Task: estimate the DFT (LDA) result for neutral V_{H} in δ-TiH2 (Fm-3m, cubic) (simulation box of 48 atoms).
Answer: D(E) averaged from about 0.4 eV below to about 0.4 eV above EF 0.488 states/eV per atom

Q: What does DFT (PBEsol) give for ScTaGe2Te2 (P4mm)?
A: The D(E) averaged from about 0.4 eV below to about 0.4 eV above EF is 0.312 states/eV per atom.